According to r2SCAN+rVV10//rev-vdW-DF2, the reaction Rh(acac)(CO)2* + H* → Rh(CO)2* + Hacac* on Rh(211) precovered with 11.2 H per nm² (1.78 nm² cell, Hacac: acetylacetone (enol), acac: acetylacetonate) (remark: the same calculation in rev-vdW-DF2 missed its lab check on clean surfaces' barriers; the barrier may be too low, as DFT didn't follow the whole path; DFT didn't follow the whole path; the slab's lower magnetic state isn't used) has an activation barrier from the separately adsorbed reactants of 0.57 eV.

At the rev-vdW-DF2//r2SCAN+rVV10 level, the reaction SiH2Cl2(g) + NH2* → NH(SiH2Cl)* + HCl(g) (exchange with a surface group; the molecule's Si atom gives one of its own H atoms to the leaving group, and takes the surface's) at a surface Ga atom on otherwise H-terminated GaN(0001) (H on 3 of every 4 surface atoms, including a neighbouring Ga, 1.05 nm² slab cell) (remark: not checked against measurements; a barrierless path may exist; a higher saddle may lie on the way; other bonds change too; the products lie above the transition state; the saddle covers only a later part of the step; the surface rearranged as it relaxed) shows an activation barrier (from the start of the path) of 1.56 eV and a transition-state energy (relative to the separated reactants) of -0.35 eV.

At the RPBE//rev-vdW-DF2 level, the decomposition of chemisorbed or physisorbed CH₃C(N)NC to surface-bound CH₂C(N)NC and H on Al/Ru-terminated RuAl(110) shows an activation barrier from the adsorbed reactant of 1.19 eV.

At the optB88-vdW//rev-vdW-DF2 level, the step Cu(acac)2* → Cu(CH₃C(O)CHC(CH₂)O)(acac)* + H* on an Al-terminated θ-CuAl₂(001) slab carrying 1.6 preadsorbed CH₃CH(CH₂)CH₃ per nm² (1.83 nm² cell, acac: acetylacetonate) (remark: the same calculation in rev-vdW-DF2 missed its lab check on clean surfaces' barriers; the surface itself rearranges; counts from the reactant's rearranged layer; the clean surface was searched harder than the layer; the clean surface's value is doubtful) shows an energy of the transition state less that on the clean surface, both relative to the gas of -0.60 eV.

At the BEEF-vdW on rev-vdW-DF2 geometries level, an ordered monolayer of the carboxylic acid C7H6O2 (R-COOH → RCOO* + H*, R = phenyl, H* on a surface anion) on bare MgO(100) (4.55 molecules per nm², 2 per cell) (remark: not checked against measurements) shows a reaction energy per molecule (from the uncoated surface and the gas, negative if favourable) of -1.42 eV.

According to TASK, near-interfacial V_O defect containing 2 added H atoms, a-La₂O₃ on a-SiO₂ (a-La₂O₃ side of interface 1, d = 0.5 Å) (remark: one site in one model; includes a wider rearrangement of the stack; its depth differs with its charge; the same calculation in HSE06 missed its lab check) has a transition level above valence band of amorphous La2O3 (+2/0) of 2.86 eV.

At the binary-encounter-Bethe (BEB) theory on G0W0 levels//ωB97X-D3(BJ) level, gaseous TiMeF3 (name: trifluoro(methyl)titanium) (remark: not checked against measurements) shows a peak total electron-impact ionization cross section of 9.69 Å² and an electron energy at the peak of the ionization cross section of 102 eV.

According to optB88-vdW//rev-vdW-DF2, the reaction Ir(cyclo[CCH2CH2CHCHCH2CH2CH])(Cp)* → Ir(Cp)* + cyclo[CCH2CH2CHCHCH2CH2CH]* on Ir(100) (remark: the same calculation in rev-vdW-DF2 missed its lab check; an adsorbate's ring lies on the surface, and has nearly left its metal; the saddle is mainly another motion than the bond's breaking; further bonds break past the saddle) has an activation barrier from the adsorbed reactant of 0.93 eV.